{"compound": "bismuth tellurochloride", "system": "isolated sheet", "method": "GGA-PBEsol", "electron affinity χ [eV]": 4.26}
{"compound": "Re3Te2Se2Br", "system": "isolated sheet", "method": "GGA-PBE", "electron affinity χ [eV]": 5.01}
{"compound": "In2SeS", "system": "isolated sheet, uniaxial strain εyy = +4%, y in-plane and ⊥ shortest lattice vector", "method": "PBEsol+D3", "electron affinity χ [eV]": 4.52}
{"compound": "Al3TeSeS", "system": "isolated sheet", "method": "GGA-PBEsol", "electron affinity χ [eV]": 3.72}
{"compound": "GaS", "system": "sheet", "method": "LDA", "electron affinity χ [eV]": 3.64}
{"compound": "WMo3O12", "system": "isolated sheet, uniaxial strain εyy = +1%, y in-plane and ⊥ shortest lattice vector", "method": "r²SCAN", "remark": "doubtful", "electron affinity χ [eV]": 7.99}
{"compound": "WMoTe4", "system": "isolated sheet, +1% equibiaxial in-plane strain", "method": "optB86b-vdW", "electron affinity χ [eV]": 3.96}
{"compound": "ScInSe2Te", "system": "isolated sheet", "method": "HSE", "remark": "doubtful", "electron affinity χ [eV]": 5.32}
{"compound": "SnZnTe2", "system": "isolated sheet, +3% equibiaxial in-plane strain", "method": "HSE06@PBE", "remark": "doubtful", "electron affinity χ [eV]": 4.39}
{"compound": "InGaSe2", "system": "sheet, +4.8% biaxial strain in its plane", "method": "GGA-PBEsol", "electron affinity χ [eV]": 4.96}
{"compound": "gallium selenide", "system": "isolated sheet", "method": "GGA-PBE", "electron affinity χ [eV]": 4.03}
{"compound": "BiSbSeTe2", "system": "isolated sheet, +4% equibiaxial in-plane strain", "method": "r²SCAN+D3(BJ)", "remark": "doubtful", "electron affinity χ [eV]": 4.95}